compound; space group; case; functional; theoretical band gap Eg [eV]
CrS₅SeTa₂; #8; isolated sheet, 2 layers; DFT-LDA; 0.00